DFT results

AlGaN$_2$ [Pmn2$_1$, No. 31], -4.5% biaxial strain in the (001) plane, other dimensions held; HSE06+BSE; BSE refractive index at 589 nm 2.241
SnMgPb$_2$Se$_4$ [P2/m, No. 10], +2.25% uniaxial strain along [010]; r2SCAN+rVV10+SOC; calculated bandgap 0.15 eV
Sc$_3$AsS$_2$Se$_4$ [Cm, No. 8], +1.5% uniaxial strain along [010]; r2SCAN+D3(BJ) (remark: without LO-TO splitting); top zone-centre optical mode 325 cm⁻¹
Al$_5$GaAg [P4/mmm, No. 123]; N12 (remark: doubtful); density of electronic states g(E) within roughly 0.2 eV on either side of the Fermi level 0.390 states/eV per atom
In2Al5As6P [R3m]; PET-OMAD-S (machine-learned potential); lowest Γ-point phonon frequency excluding acoustic modes (imaginary reported as negative) 30.15 cm⁻¹
LaKS$_2$ [R-3m, No. 166], +3% uniaxial strain along [1-100]; r2SCAN; calculated E$_g$^dir 3.253 eV
double perovskite NbLa$_2$LiO$_6$, +4.5% shear strain between [001] and [010]; r2SCANh; calculated E$_g$^dir 4.947 eV
RuBaAs [P4/nmm, No. 129], +2% biaxial strain in the (001) plane, other dimensions held; HSE06; calculated bandgap 0.00 eV
Al$_2$In$_3$P$_2$As$_3$ [Imm2, No. 44]; HSE06 (remark: without LO-TO splitting); top zone-centre optical mode 401 cm⁻¹
GaSiO$_3$ [P-31m, No. 162], +0.75% shear strain between [0001] and [11-20]; r2SCAN+D4; calculated bandgap 4.67 eV
ZnIrBa$_2$O$_6$ [Fm-3m, No. 225], at 6 GPa; PBEsol (remark: not the ground state); calculated bandgap 0.00 eV
PbCd$_5$SSe$_5$ [R3, No. 146]; PBEsol; formation energy per atom -0.50 eV atom⁻¹
Hg$_5$SeTe$_4$ [Imm2, No. 44]; r2SCAN; density 7.724 g/cm3; average distance from each atom to its closest neighbor 2.772 angstrom; cell parameter a 4.599 angstrom; unit cell dimension b 22.98 angstrom; c lattice constant 6.479 angstrom; average nearest-neighbor distance at the 4-coordinate Hg site 2.814 angstrom
YRuAl2 [Cmcm]; PET-OMat-S (machine-learned potential); formation energy per atom -0.58 eV atom⁻¹
GaInMn$_2$ [P4/mmm, No. 123]; SCAN+rVV10; calculated bandgap 0.00 eV
Ge$_3$TiO$_8$ [Pmmm, No. 47]; r2SCAN+rVV10; cell volume per atom 9.5 Å³ per atom
GaSeF [C2/m, No. 12]; LDA (remark: doubtful: it includes the strain energy of another functional's geometry); formation energy per atom -1.46 eV atom⁻¹
Si$_5$C$_3$Ge$_2$ [I-4m2, No. 119], +1.6% biaxial strain in the (001) plane; r2SCAN; cell volume per atom 14.2 Å³ per atom
Lu$_4$PbBaO$_8$ [Amm2, No. 38], +3% biaxial strain in the (001) plane; HSE06; calculated bandgap 4.16 eV
V$_2$CaO$_6$ [C2/m, No. 12], -1.5% biaxial strain in the (001) plane; RS-DDH; calculated E$_g$^dir 5.436 eV
Mg2HfTiO6 [R3]; rSCAN; cell volume per atom 10.6 Å³ per atom
NbTa$_5$ [P4/mmm, No. 123]; LDA; formation energy per atom 0.00 eV atom⁻¹
Cd$_3$SSe$_2$ [Immm, No. 71]; r2SCAN; cell volume per atom 22.1 Å³ per atom
Ti$_2$Hf$_2$CN$_2$ [Imm2, No. 44]; PBEsol+DMFT; largest screened d-shell local moment in the paramagnetic phase 0.169 Bohr magnetons; largest instantaneous d-shell moment m$_{inst}$ 1.545 Bohr magnetons; quasiparticle mass renormalisation 1.123